| formula | symmetry | theory | remark | electron effective mass [electron masses] |
|---|---|---|---|---|
| BaSrYTaO6 | I-4 | DFT-PBEsol | doubtful | 0.82 |
| Rb2SrZn2Se2S2 | Cm | HLE16 | - | 0.45 |
| Sr4Nb3SbO14 | Cm | DFT-r2SCAN | - | 1.62 |
| SrPb3Ge2Se8 | C2 | DFT-PBEsol | doubtful | 0.64 |